First-principles data

r2SCAN gives a Ga atom (with a share of the trapped electrons; neighbours O at 1.87, 1.91 and 1.96 Å; nearest metal Zn at 2.61 Å; 1.46 Å from the defect) at an O vacancy (charge 0; the missing O was bonded to 1 In, 1 Ga and 1 Zn; nearest metals Ga at 1.5 Å, Zn at 1.7 Å, In at 2.1 Å, Ga at 2.8 Å and Ga at 3.3 Å) in InGaZnO4 in a low-density amorphous state at 5.53 g/cm³ (remark: a learned potential made the glass) a number of s electrons gained within the atom's sphere on introducing the defect of 0.10.